Computed values

ordered Mg0.5Zn0.5Se(11-20) (P3m1), slab thickness = 8.2 Å by DFT (PBEsol) -> valence band maximum below the vacuum level 6.06 eV
ordered ScTa0.5Nb0.5O4(010) (Cmmm), slab thickness = 3.5 Å by r²SCAN+D3(BJ)-ATM -> valence band maximum below the vacuum level 6.66 eV